Computed values

Ba2NiUO6 in Fm-3m / r2SCAN+U / proportion of the positive part of the thermal expansion coefficient α at 300 K cancelled by phonons with Grüneisen parameter γ < 0, from r2SCAN with a Hubbard U correction: 0.00 % / α_V/3 (r2SCAN+U, full QHA, 300 K): 11.8 ppm/K
Cr₂TiO₅ in Cmcm, No. 63 / r2SCAN+U / proportion of the positive part of the thermal expansion coefficient α at 300 K cancelled by phonons with Grüneisen parameter γ < 0, from r2SCAN with a Hubbard U correction: 4 % / α_V/3 (r2SCAN+U, full QHA, 300 K): 4.9 ppm/K